According to SevenNet-l3i5 (machine-learned potential), rhombohedral C2 Ga1 Sn1 in R-3m (at a pressure of 7.5 GPa) has a V/N of 11.9 Å³/atom.